DFT results

- In₃SeF₇ (P3m1, no. 156), nanosheet, 2 layers: HSE06+D3 calculated E_g (direct) 3.929 eV
- (112̄0)-oriented GaB₂P₂Sb surface (P3m1, no. 156), 9.0 Å film: r²SCAN+D4 calculated E_g (direct) 0.686 eV
- (112̄0)-oriented MgZn₄S₄Te surface (R3m, no. 160), 3.9 Å film: hybrid DFT (HSE06) calculated E_g (direct) 3.851 eV
- half-Heusler VRuSb (F-43m): hybrid DFT (HSE06) calculated E_g (direct) 1.781 eV
- scandium(III) sulfide (Sc₂S₃) (R3̄c, no. 167), (101̄0) slab, 5.5 Å film: HISS calculated E_g (direct) 3.290 eV [experiment: bulk Sc2S3 (Fddd): band gap 2.78 eV]
- (112̄0)-oriented ThCu₂P₂ surface (P3̄m1, no. 164), 7.9 Å film: hybrid DFT (HSE06) calculated E_g (direct) 1.330 eV
- Cd5Se2Te3 (Imm2), (100) surface, 4.5 Å film: PBEsol+D3(BJ) calculated E_g (direct) 2.205 eV
- (010)-oriented Rb₂Pd₃S₄ surface (Fddd, no. 70), 5.4 Å film: HSE03 calculated E_g (direct) 0.524 eV
- (010)-oriented GaAl₃N₂P₂ surface (Cm, no. 8), 8.6 Å film: hybrid DFT (HSE06) calculated E_g (direct) 1.941 eV
- (001)-oriented UPb₂TeO₈ surface (P2₁/c, no. 14), 11.9 Å film: DFT (r2SCAN) calculated E_g (direct) 2.040 eV
- (112̄0)-oriented CdHg₂ZnS₄ surface (P3m1, no. 156), 10.1 Å film: HSEsol calculated E_g (direct) 1.941 eV
- Ge6SiC (Cm), (010) surface, 3.8 Å film: HISS calculated E_g (direct) 1.401 eV
- cesium magnesium bromide (CsMgBr₃) (P6₃/mmc, no. 194), (101̄0) slab, 6.5 Å film: evGW0@r²SCAN (remark: doubtful) calculated E_g (direct) 7.685 eV
- Bi₂PoSe₂ (R3m, no. 160): r²SCAN+D3(BJ) calculated E_g (direct) 0.514 eV
- GaAl₃P₂Sb₂ (Cm, no. 8): HISS calculated E_g (direct) 1.742 eV
- LiSbO3 (R-3c), (11-20) surface, 7.8 Å film: hybrid DFT (HSE06) calculated E_g (direct) 2.824 eV